Simulation summary

## Ag<sub>3</sub>ScAs<sub>2</sub>O<sub>8</sub> (#12), at 2 GPa
GGA-PBEsol results
volume: 12.9 Å³/atom